Simulation summary

Q: What does LDA give for trigonal LaYO3 in P-3m1?
A: The lattice parameter a is 3.762 Å, the cell length c is 11.60 Å, the ρ_calc is 6.442 g/cc, the mean nearest-neighbor separation is 2.320 Å, the smallest first-neighbour distance of oxygen is 2.237 Å and the longest O bond length in the first coordination shell is 2.862 Å.

Task: estimate the PBE result for hexagonal Cr5BSi3 in P63/mcm.
Answer: lattice parameter a 7.005 Å and cell length c 4.707 Å
As measured, it has a = 7.06, c = 4.73 Å (Mn5Si3 type (D88)).

Task: estimate the PBEsol result for Ta4MoC5 in R-3m.
Answer: lattice parameter a 3.126 Å, cell length c 38.19 Å, ρ_calc 13.56 g/cc, mean nearest-neighbor separation 2.205 Å, smallest first-neighbour distance of tantalum 2.202 Å and longest Ta bond length in the first coordination shell 2.222 Å

Task: estimate the PBE result for tetragonal WMoCuAl5 in P4/mmm (under biaxial strain of +1.6% in the (001) plane).
Answer: lattice parameter a 3.835 Å, cell length c 8.229 Å, ρ_calc 6.562 g/cc, mean nearest-neighbor separation 2.712 Å, smallest first-neighbour distance of tungsten 2.712 Å and longest W bond length in the first coordination shell 2.743 Å

Q: What does PBEsol give for B1 NaBr?
A: The lattice parameter a is 5.934 Å, the ρ_calc is 3.271 g/cc, the mean nearest-neighbor separation is 2.967 Å, the smallest first-neighbour distance of sodium is 2.967 Å and the longest Na bond length in the first coordination shell is 2.967 Å.
In experiments on NaBr (Fm-3m), a = 5.96 Å (rock-salt (B1), 298 K) and the density is 3.2 g/cm³ (single crystal, 293 K).

Task: estimate the PBEsol result for MgZn2O3 in P3m1 (-3% uniaxial strain along [1-100]).
Answer: lattice parameter a 3.195 Å, cell length c 15.62 Å, ρ_calc 4.780 g/cc, mean nearest-neighbor separation 1.966 Å, smallest first-neighbour distance of magnesium 1.953 Å and longest Mg bond length in the first coordination shell 1.981 Å

Task: estimate the rev-vdW-DF2 result for trigonal InGaTe2 in P3m1.
Answer: lattice parameter a 4.228 Å, cell length c 25.81 Å, ρ_calc 5.483 g/cc, mean nearest-neighbor separation 2.709 Å and smallest separation between any gallium atom and another atom 2.460 Å

Q: What does PBEsol give for trigonal SnSi2CGe2 in P3m1 (remark: doubtful: the cell's symmetry or starting geometry may have kept it from a lower structure)?
A: The lattice parameter a is 3.731 Å, the cell length c is 9.594 Å, the ρ_calc is 4.769 g/cc and the mean nearest-neighbor separation is 2.213 Å.

Task: estimate the PBEsol result for a sheet of BiInSe3.
Answer: lattice parameter a 4.025 Å, mean nearest-neighbor separation 2.779 Å, thickness excluding van der Waals radii 6.650 Å, smallest first-neighbour distance of selenium 2.662 Å and longest Se bond length in the first coordination shell 3.045 Å

Q: What does PBEsol give for rhombohedral Ni2Cu3Al2 in R3m (under biaxial strain of -1% in the (0001) plane)?
A: The lattice parameter a is 2.601 Å, the cell length c is 42.06 Å, the ρ_calc is 7.316 g/cc, the mean nearest-neighbor separation is 2.465 Å, the smallest first-neighbour distance of aluminum is 2.429 Å and the longest Al bond length in the first coordination shell is 2.601 Å.

Q: What does PBEsol give for orthorhombic AgCuO in Cmme (+1% axial strain in the [001] direction)?
A: The lattice parameter a is 5.922 Å, the ρ_calc is 7.066 g/cc, the mean nearest-neighbor separation is 1.907 Å, the smallest first-neighbour distance of copper is 1.809 Å, the longest Cu bond length in the first coordination shell is 1.809 Å and the mean lateral strain ε_lat is -0.356 %.

Q: What does PBEsol give for orthorhombic Re3Fe3Pt2 in Amm2?
A: The lattice parameter a is 4.226 Å, the b lattice parameter is 5.401 Å, the cell length c is 9.244 Å, the ρ_calc is 17.57 g/cc and the mean nearest-neighbor separation is 2.530 Å.

Q: What does PBEsol give for MnVO2S2 in Pm (at 8 GPa)?
A: The lattice parameter a is 4.969 Å, the b lattice parameter is 2.907 Å, the cell length c is 4.936 Å, the ρ_calc is 4.704 g/cc, the mean nearest-neighbor separation is 1.953 Å and the smallest first-neighbour distance of oxygen is 1.763 Å.

Task: estimate the rVV10 result for B2NAs in C2/m (-1% biaxial strain in the (001) plane).
Answer: lattice parameter a 12.98 Å, b lattice parameter 2.636 Å, cell length c 5.392 Å, ρ_calc 4.141 g/cc, mean nearest-neighbor separation 1.639 Å and smallest first-neighbour distance of nitrogen 1.447 Å

Q: What does PBEsol give for orthorhombic MnCoPtNi in Pmm2 (under biaxial strain of +1% in the (100) plane)?
A: The lattice parameter a is 2.627 Å, the b lattice parameter is 3.615 Å, the cell length c is 5.238 Å, the ρ_calc is 12.27 g/cc, the mean nearest-neighbor separation is 2.494 Å and the smallest first-neighbour distance of nickel is 2.525 Å.

Task: estimate the PBEsol result for ZrTi3N4 in R-3m.
Answer: lattice parameter a 3.039 Å, cell length c 29.80 Å, ρ_calc 6.080 g/cc, mean nearest-neighbor separation 2.133 Å, smallest first-neighbour distance of zirconium 2.239 Å and longest Zr bond length in the first coordination shell 2.239 Å